Simulation summary

| Formula | Case | Method | Remark | ¹⁷O quadrupole coupling constant (C_Q) [MHz] |
|---|---|---|---|---|
| glassy InGaZnO4 | O atom (bonded to 2 In and 1 Zn; 3.34 Å from the defect) at an O vacancy (charge 0; the missing O was bonded to 2 In and 2 Zn; nearest metals In at 1.4 Å, Zn at 1.8 Å, In at 2.4 Å, Zn at 2.8 Å and In at 3.8 Å) | LAK on r²SCAN geometries | such values missed their lab check; a learned potential made the glass | -2.16 |